[r²SCAN] (11-20)-oriented hexagonal MoP surface (P-6m2), 9.6 Å film: surface energy σ = 2.58 J/m2
[PET-OMat-S (machine-learned potential)] (1 0 0)-oriented orthorhombic ScTaRu2Si2 surface (Pmn21), 8.0 Å film: surface energy σ = 2.31 J/m2
[MS2] (0 1 0)-oriented monoclinic Si2GeN4 surface (P21/m), 7.5 Å film (remark: doubtful: it includes the strain energy of another functional's geometry): surface energy σ = 2.61 J/m2
[PBE] (10-10)-oriented hexagonal HfSiO4 surface (P63mc), 5.1 Å film: surface energy σ = 0.41 J/m2